Calculated properties

compound & system & method & remark & net Rh growth per cycle (200 °C) [atoms/nm²] \\
\hline
thermal ALD of Rh on Rh(111) from [RhCl(CO)2]2, then H2O2 & doses: 10 Pa for 2 s then 100 Pa for 10 s, with 5 s purges & a mean-field microkinetic model on optB88-vdW//rev-vdW-DF2 (worse than guessing on published processes) & this model missed its lab check; the model has no sink for the precursor's carbon, so any that stays limits growth; self-limited growth; growth may be false, as it's under a layer whose volatility is assumed & 1.7 \\